[PBEsol] GaAl₄NAs₄ [Cm, monoclinic], Te on the As site (TeAs) (site 1 of 4), 1 out of 20: substitution energy E_sub = 0.62 eV
[PBEsol+DMFT] Sr₂CuF₆ [Cmce, orthorhombic], Al on the Cu site (AlCu), 1 out of 4: largest persistent d-electron local moment in the paramagnet = 0.961 μ_B, max. instantaneous d moment = 0.987 μ_B
[MVS] La₄AuAg₂Ga(112̄0) [R3̄m, rhombohedral], 7.9 Å thick layer: work function Φ = 3.08 eV
[r²SCAN+SOC] MoAl [P4/nmm, tetragonal]: volume = 15.2 Å^3/atom